Within DFT (r2SCAN), cubic BaOsO3 is found to have a bulk modulus B of 196 GPa.
triclinic LiEu4Ti3O12 in P-1 was studied in DFT (r2SCAN), where its ΔH_f equals -3.29 eV atom⁻¹.
Within DFT (r2SCAN), hexagonal Na6FeS4 in P63mc is found to have a net spin moment of 0.00 μB per atom.
orthorhombic Ti4Nb4Ru in Fmmm was studied in DFT (r2SCAN), where its magnitude of the Ru quadrupole coupling constant equals 29.1 MHz and its highest nuclear quadrupole resonance frequency of ruthenium equals 8.29 MHz.
Within DFT (r2SCAN), orthorhombic Hf2Rh5Pt in Pbam is found to have an optical reflectivity R at 450 nm of 55 %, an optical reflectivity R at 550 nm of 38 %, an optical reflectivity R at 633 nm of 59 % and an optical reflectivity R at 650 nm of 62 %.
Within DFT (r2SCAN), C15 PuRu2 is found to have a shortest Ru–Ru distance of 2.66 Å and a Pu–Ru nearest-neighbor distance of 3.12 Å.
tetragonal MgMo2Ir3 in P4/mmm was studied in DFT (r2SCAN), where its ΔH_f equals -0.34 eV atom⁻¹.
Within r²SCAN+SOC, monoclinic NaSbBr4 in C2 is found to have a valence-band spin-splitting energy of 8 meV and an energy separation of the spin-split conduction bands of 34 meV.